Calculated properties

We ran TASK on ordered Sn0.5Ge0.5S2 (#112) and found that its hole mass (harmonic mean over directions) is 1.996 m_e.